Calculated properties

[DFT-r2SCAN] Ca2RuRhSi2 [No. 115]: 4d orbital population per Ru atom (occupied states) = 7.7, occupied Ru 4d band center relative to the Fermi level = -2.70 eV, 4d orbital population per Rh atom (occupied states) = 8.5, occupied Rh 4d band center relative to the Fermi level = -3.31 eV, 3p orbital population per Si atom (occupied states) = 3.2, occupied Si 3p band center relative to the Fermi level = -3.28 eV
[DFT-r2SCAN] Sc6CuSb2 [P-62m]: mean Bader atomic volume of scandium = 14.5 Å³, mean Bader atomic volume of copper = 34.3 Å³, mean Bader atomic volume of antimony = 40.1 Å³